CdZn$_{2}$Te$_{3}$ (I$\bar{4}$m2)
functional: PBE
mean atomic volume: 31.7 A^3/atom

VNbO4 (Pc), -0.8% biaxial strain in the (001) plane
functional: CHGNet 0.3.0 (machine-learned potential)
mean atomic volume: 11.6 A^3/atom

WMoS4 (P-6m2)
functional: r²SCAN+rVV10
mean atomic volume: 18.1 A^3/atom

Al5BSb6 (P3m1)
functional: LDA
mean atomic volume: 26.5 A^3/atom

Ti3Mo3Co7 (R3m), +0.75% biaxial strain in the (11-20) plane
functional: PET-OMAD-S (machine-learned potential)
mean atomic volume: 12.4 A^3/atom

MgGa$_{5}$ (P$\bar{6}$m2)
functional: PET-MAD-S 1.6 (machine-learned potential)
remark: doubtful: it relaxed to a cell whose proportions differ from the given one's by over 8%
mean atomic volume: 18.7 A^3/atom

WMoSe2Te2 (P3m1), -1.5% biaxial strain in the (0001) plane
functional: PBE+D3(BJ)
mean atomic volume: 21.2 A^3/atom

CsKPtF$_{6}$ (F$\bar{4}$3m), +2% uniaxial strain along [111]
functional: PBEsol
mean atomic volume: 18.5 A^3/atom

InGa3O6 (Cm)
functional: LDA
mean atomic volume: 10.7 A^3/atom

ordered InP$_{0.25}$As$_{0.75}$ (Pmm2)
functional: r2SCAN
mean atomic volume: 27.8 A^3/atom

Si$_{5}$C$_{3}$ (P$\bar{4}$3m)
functional: PET-OMat-S (machine-learned potential)
mean atomic volume: 12.7 A^3/atom

IrCS$_{4}$ (P2$_{1}$/c), +0.75% uniaxial strain along [100]
functional: PBEsol
mean atomic volume: 17.7 A^3/atom